Computed values

r2SCAN+rVV10 predicts that the reaction O-Sn(NMe2)3* + O → O-SnO(NMe2)2* + NMe2 (ligand's substitution by a radical; following O-H* + Sn(NMe2)4 → O-Sn(NMe2)3* + HNMe2; the grafted Sn is bonded to one O and one OH of the surface) on hydroxylated rutile SnO2(110), with 4.7 terminal OH and 4.7 bridging OH per nm² (1.29 nm² cell) (remark: not checked against measurements; sensitive to the slab's thickness; the starting surface has a lower form) has a reaction energy (from the separated reactants to the separated products) of -1.69 eV.